Computed values

We ran a mean-field microkinetic model on optB88-vdW//rev-vdW-DF2 (worse than guessing on published processes) on the NiAl film grown by thermal ALD from successive Ni(CH2CHCH2)2, Al(CH3)3 and H2 exposures, in that order, on Al-terminated NiAl(100) (doses: 10 Pa for 2 s then 100 Pa for 10 s then 100 Pa for 10 s, with 5 s purges) (remark: this model missed its lab check; growth from the precursor alone may be false; the model has no sink for the precursor's carbon, so any that stays limits growth; the cycles deposit an excess of the co-reactant's metal, with solid C favoured; the co-reactant alone keeps depositing its own metal) and found that its net Al deposition per ALD cycle at 400 °C is 2.4 atoms/nm² and its net Ni deposition per ALD cycle at 400 °C is 0.018 atoms/nm². When near-interfacial nitrogen vacancy in the Al2O3/GaN(0001) system (Al2O3/GaN interface 2, nitrogen-polar (000-1) orientation of the GaN, 6.2 Å into the GaN) is calculated with HSE06 hybrid DFT (remark: one site in one model; this method missed its lab check), the energy of the +3/+1 transition level relative to the valence-band edge of GaN is 0.39 eV, the energy of the +1/0 transition level relative to the valence-band edge of GaN is 3.01 eV and the energy of the 0/-1 transition level relative to the valence-band edge of GaN is 3.11 eV. We ran r2SCAN meta-GGA on Al-terminated θ-CuAl2(001)/N-terminated TaN(0001) (WC type) coincidence interface with P on the Cu site (1.08 nm² of interface per solute atom, surface cell ratio 3:15, relative rotation 15°, residual TaN strain 0.1% / -3.7%) (remark: this method missed its lab check; an idealized interface, with no sites tried inside the TaN; the conductor would break within itself first; the fracture surfaces are metastable) and found that its ΔW_sep per solute atom (Rice-Wang), solute on the CuAl2 fracture surface, negative for embrittlement is -1.22 eV and its segregation-induced change in W_sep per unit area (solute staying on the CuAl2 fracture surface) is -0.18 J/m². When C on O's site next to interstitial H in HfO2 [Pca21] (charge +1, at a 3-fold site of O, C1 symmetry, atom: the defect's H, with 1 C and 1 Hf as neighbours) is calculated with r2SCAN meta-GGA, the Einstein wavenumber ν̃_E in the stiffest direction with the remaining atoms held fixed is 2949 cm⁻¹, the single-atom vibrational frequency along the axis of intermediate stiffness with all other atoms frozen is 1187 cm⁻¹ and the Einstein-oscillator wavenumber ν̃_E for one atom vibrating along its axis of smallest force constant in an otherwise rigid lattice is 843 cm⁻¹. We ran r2SCAN+rVV10//rev-vdW-DF2 on the reaction Ni(CO)* → Ni* + CO* on Ni-terminated δ-Ni2Si(100) (axes b < a < c) precovered with 15.3 Si per nm² (in-plane cell area 1.05 nm²) (remark: this method puts whole depositions too far uphill; the surface itself rearranges) and found that its ΔE_r (each adsorbed species calculated separately) is 0.76 eV. We ran rev-vdW-DF2 on NH2 on the Ru(10-15) surface at a p-cymene precoverage of 0.6 molecules nm⁻² (1.69 nm² cell, cymene: p-cymene) (remark: the search may have missed a lower arrangement of the layer) and found that its smallest bond length between N of the adsorbate and Ru of the surface is 2.10 angstrom and its N–H bond distance in the adsorbate is 1.02 angstrom. When interstitial As in 4H-SiC [P63mc] (4H polytype, charge +5, no free-carrier scattering, 1e20 defects/cm³) is calculated with r2SCAN + T-matrix and Boltzmann transport (remark: this method missed its lab check on dopants that give free carriers; the defect's scattering is probably a little low), the lattice thermal conductivity perpendicular to the c axis at room temperature is 172 W/mK and the lattice thermal conductivity along the c axis at room temperature is 156 W/mK. We ran PBEsol on r2SCAN geometries on one extra Ni atom in 7% F fluorosilicate glass (SiOF) (total charge +2, E_F halfway between the band edges, sample mean over cells with the metal at each cell's lowest-energy site) (remark: not checked against measurements; the glass is a bond-switching model) and found that its solution energy with bulk nickel as the reference state is 5.37 eV and its solution energy relative to a free nickel atom is -0.09 eV. When Au_Ti substitutional defect in amorphous Ti42Si8N50 (mean value over the sites sampled) is calculated with PBEsol on r2SCAN geometries (remark: not checked against measurements; a learned potential made the glass; some hops don't start from their lowest state; other atoms move most in some hops; only 1 site gave a value; sites were chosen for an easy hop of the host's atom), the activation energy of the vacancy hop relative to that of Ti itself (difference in barriers minus vacancy binding) is 0.89 eV. When the reaction Ru(acac)2(CO)2* → Ru(CH3C(O)CC(CH3)O)(acac)(CO)2* + H* on Al-terminated RuAl(100) precovered with 14.9 Al per nm² (1.61 nm² cell, acac: acetylacetonate) is calculated with optB88-vdW//rev-vdW-DF2 (remark: the same calculation in rev-vdW-DF2 missed its lab check on clean surfaces' barriers; the program warned about an electronic state; an adsorbed state may be short-lived; the layer is metastable), the activation energy from the adsorbed reactant is 1.67 eV. When the bound vacancy–phosphorus pair in W [Pm-3n] (most stable of the inequivalent W sites, vacancies equilibrated, in PH3/H2 at 1 bar each, assuming no compound precipitates) is calculated with r2SCAN meta-GGA (remark: not checked against measurements), the base-10 logarithm of the solid solubility of phosphorus at 100 °C in atoms per matrix atom is -11.6, the base-10 logarithm of the solid solubility of phosphorus at 400 °C in atoms per matrix atom is -5.6 and the base-10 logarithm of the solid solubility of phosphorus at 800 °C in atoms per matrix atom is -2.7. When F on N's site next to Zn on Ga's site in wurtzite GaN [P63mc] (charge +1, Cs symmetry) is calculated with RPBE at r2SCAN's lattice, the interatomic distance d_F–Ga from the defect F, averaged over 3 adjacent Ga atoms is 2.146 angstrom. When the reaction Si2H6* → 2 SiH3* on Si-terminated CoSi2(111) precovered with 1.3 iPr-amd per nm² (1.49 nm² cell, iPr-amd: N,N'-diisopropylacetamidinate) is calculated with harmonic transition-state theory on r2SCAN+rVV10//rev-vdW-DF2 (remark: the same calculation in rev-vdW-DF2 missed its lab check on clean surfaces' barriers), the log10 k_fwd (s⁻¹) at 200 °C is 1.4, the log10 k_fwd (s⁻¹) at 300 °C is 3.1, the log10 k_fwd (s⁻¹) at 400 °C is 4.2, the log10 of the backward rate constant in site⁻¹ s⁻¹ at 300 °C and unit coverages is -10.1 and the log10(s_r) at 300 °C, with s_r the reactive sticking coefficient without blocking by the layer is -9.6. We ran optB88-vdW//rev-vdW-DF2 on the formation of CH2CH2I* and H* from CH3CH2I* on the Ir(111) slab with EtCp preadsorbed at a surface density of 1.9 nm⁻² (in-plane cell area 1.61 nm²) (remark: the same calculation in rev-vdW-DF2 missed its lab check on clean surfaces' barriers; any barrier to entering the layer is left out; further bonds break past the saddle) and found that its apparent activation energy relative to the gas-phase reactant is -0.65 eV. When InAs [F-43m] ((111) biaxial tension, equal in-plane strains, zero out-of-plane normal stress) is calculated with r2SCAN meta-GGA, the mean in-plane Cauchy stress at a biaxial strain of 24% is 9.93 GPa and the mean in-plane Cauchy stress at a biaxial strain of 26% is 9.74 GPa. We ran harmonic transition-state theory on r2SCAN+rVV10//rev-vdW-DF2 on the reaction MoO2(acac)2* → MoO2(acac)* + acac* on Mo(110) precovered with 4.6 O per nm² (1.75 nm² cell, acac: acetylacetonate) (remark: the same calculation in rev-vdW-DF2 missed its lab check on clean surfaces' barriers; DFT didn't follow the whole path; may be too fast, as any rise to the separated fragments isn't counted; further bonds break past the saddle) and found that its log10 k_fwd (s⁻¹) at 200 °C is 3.1, its log10 k_fwd (s⁻¹) at 300 °C is 4.8, its log10 k_fwd (s⁻¹) at 400 °C is 6.1 and its log10(s_r) at 300 °C, with s_r the reactive sticking coefficient without blocking by the layer is 0.0.